Computed values

Within HISS, ScHOSe (P21/m) is found to have a calculated smallest direct gap of 3.390 eV.

triclinic Al$_6$AsP$_3$Sb$_2$ (P1, no. 1) was studied in HSE12s, where its calculated smallest direct gap equals 1.334 eV.

Within HSE, orthorhombic Lu$_2$O$_3$ (lutetium oxide) (Pbcn, no. 60) is found to have a calculated smallest direct gap of 5.856 eV. In the lab, Lu2O3 (Ia-3) shows a band gap of 5.5 eV.

tetragonal CaLi$_4$N$_2$ (I4$_1$/amd, no. 141) was studied in r²SCAN, where its calculated smallest direct gap equals 1.963 eV.

Within HSE, Ga3Al3P4Bi2 (Pmm2) (on the lattice of Ga3Al3P4Sb2) is found to have a calculated smallest direct gap of 0.878 eV.

In4AlGaP2As4 (Cm, no. 8) (ε_biax = -0.75% in the (001) plane) was studied in PBE0 (remark: doubtful: the k-mesh, or the interpolation on it, may be too coarse), where its calculated smallest direct gap equals 1.647 eV.

Within HSE, tetragonal BeMgGe$_2$P$_4$ (I-4, no. 82) (-1.2% (001) biaxial strain) is found to have a calculated smallest direct gap of 2.033 eV, an energy relative to the unstrained cell of 2.359 meV/atom and a mean in-plane stress, positive in tension of -1.612 GPa.

Within r²SCAN, CsRb2KS2 (P-4m2) (+3.6% uniaxial strain along [100], other dimensions held) is found to have a calculated smallest direct gap of 2.336 eV.

Within HSEsol+SOC, LuLaN2 (R-3m) is found to have a calculated smallest direct gap of 0.877 eV.

Within GGA-PBEsol, tetragonal PdCs$_2$H$_2$ (I4/mmm, no. 139) is found to have a calculated smallest direct gap of 1.324 eV.

monoclinic ZnLiNaGeSe$_4$ (Pc, no. 7) was studied in HSE, where its calculated smallest direct gap equals 2.780 eV.

Within r²SCAN, cubic AlNaRbCsH$_6$ (F-43m, no. 216) (+0.5% (001) biaxial strain) is found to have a calculated smallest direct gap of 3.152 eV.